Simulation summary

Within r2SCAN meta-GGA, a fluorine-for-oxygen substitution (site 6 of 8) in orthorhombic HfTi2GeO8 [Pmm2, No. 25] (1 in 32) is found to have a cell length a of 3.795 Å, a unit-cell parameter b of 3.841 Å, a unit-cell parameter c of 9.797 Å, a mean distance between the dopant and its 5 nearest neighbours of 2.272 Å and a relative variation of the volume per atom of 0.495 %.